Computed values

formula  symmetry  method  result
rhombohedral I₆InLaNa₂  R3  r2SCAN+rVV10  average QTAIM charge of Na 0.87 e; average QTAIM charge of La 1.89 e; average QTAIM charge of In 0.67 e; average QTAIM charge of I -0.72 e
orthorhombic CoMo₅Ta₆  Immm  DFT-r2SCAN  average QTAIM charge of Ta 0.64 e; average QTAIM charge of Mo -0.60 e; average QTAIM charge of Co -0.81 e
monoclinic C₁₁H₁₅CrN₂O₁₀  C2/c  r2SCAN+rVV10  average QTAIM charge of N -1.33 e; average QTAIM charge of H 0.27 e; average QTAIM charge of Cr 1.91 e; average QTAIM charge of C 0.83 e; average QTAIM charge of O -1.24 e
tetragonal AuRu₃Sc₄  P4/mmm  DFT-r2SCAN  average QTAIM charge of Sc 1.52 e; average QTAIM charge of Ru -1.51 e; average QTAIM charge of Au -1.57 e
monoclinic Al₂Ga₃Y  C2/c  DFT-r2SCAN  average QTAIM charge of Y 1.59 e; average QTAIM charge of Ga -0.64 e; average QTAIM charge of Al 0.17 e
monoclinic GaIr₂Ti₈  C2/m  DFT-r2SCAN  average QTAIM charge of Ti 0.77 e; average QTAIM charge of Ir -2.35 e; average QTAIM charge of Ga -1.46 e
tetragonal AgPd₅Te  P4/mmm  DFT-r2SCAN  average QTAIM charge of Pd -0.11 e; average QTAIM charge of Ag 0.14 e; average QTAIM charge of Te 0.42 e
orthorhombic MgPrRh  Pnma  DFT-r2SCAN  average QTAIM charge of Pr 1.28 e; average QTAIM charge of Mg 1.37 e; average QTAIM charge of Rh -2.66 e
SrAu2Zn3  P6/mmm  DFT-r2SCAN  average QTAIM charge of Sr 1.39 e; average QTAIM charge of Au -0.91 e; average QTAIM charge of Zn 0.14 e
orthorhombic Cs₃Se₄Ta  Pnma  r2SCAN+rVV10  average QTAIM charge of Cs 0.80 e; average QTAIM charge of Ta 1.82 e; average QTAIM charge of Se -1.06 e
triclinic CuLaO₈W₂  P1̄  DFT-r2SCAN  average QTAIM charge of La 2.32 e; average QTAIM charge of Cu 0.79 e; average QTAIM charge of W 3.07 e; average QTAIM charge of O -1.16 e
SrPd3Ge  Imma  DFT-r2SCAN  average QTAIM charge of Sr 1.45 e; average QTAIM charge of Pd -0.54 e; average QTAIM charge of Ge 0.16 e
tetragonal AlAuSn  P4/nmm  DFT-r2SCAN  average QTAIM charge of Au -2.18 e; average QTAIM charge of Al 1.80 e; average QTAIM charge of Sn 0.38 e
monoclinic Co₅La₁₂Pd  C2/m  r2SCAN+rVV10  average QTAIM charge of La 0.77 e; average QTAIM charge of Co -1.53 e; average QTAIM charge of Pd -1.56 e
monoclinic Cd₂HgTe₃  Cc  r2SCAN+rVV10  average QTAIM charge of Hg 0.19 e; average QTAIM charge of Cd 0.60 e; average QTAIM charge of Te -0.46 e
TiSn6F16  C2/c  r2SCAN+rVV10  average QTAIM charge of Ti 2.53 e; average QTAIM charge of Sn 1.63 e; average QTAIM charge of F -0.77 e
Ag6MnCl12  R-3  r2SCAN+U+rVV10  average QTAIM charge of Ag 0.78 e; average QTAIM charge of Mn 1.54 e; average QTAIM charge of Cl -0.52 e
tetragonal CuOSbY  P4/nmm  DFT-r2SCAN  average QTAIM charge of Y 2.10 e; average QTAIM charge of Cu 0.06 e; average QTAIM charge of Sb -0.72 e; average QTAIM charge of O -1.43 e
trigonal AsCdCl₆Tl  P312  r2SCAN+rVV10  average QTAIM charge of Tl 0.79 e; average QTAIM charge of Cd 1.23 e; average QTAIM charge of As 1.37 e; average QTAIM charge of Cl -0.57 e
rhombohedral AuCa₃Ni₈  R3m  DFT-r2SCAN  average QTAIM charge of Ca 1.27 e; average QTAIM charge of Ni -0.39 e; average QTAIM charge of Au -0.67 e
Sr2InGa3Al4  P-4m2  DFT-r2SCAN  average QTAIM charge of Sr 1.36 e; average QTAIM charge of In -1.00 e; average QTAIM charge of Ga -1.60 e; average QTAIM charge of Al 0.78 e
monoclinic FeMnZr  Pm  DFT-r2SCAN  average QTAIM charge of Zr 1.24 e; average QTAIM charge of Mn -0.47 e; average QTAIM charge of Fe -0.77 e
trigonal BiBr₆CdIn  P3̄1c  r2SCAN+rVV10  average QTAIM charge of Bi 1.52 e; average QTAIM charge of Cd 1.09 e; average QTAIM charge of In 0.78 e; average QTAIM charge of Br -0.57 e
tetragonal AgBaS₂  P4/mmm  r2SCAN+rVV10  average QTAIM charge of Ag 0.46 e; average QTAIM charge of Ba 1.50 e; average QTAIM charge of S -0.98 e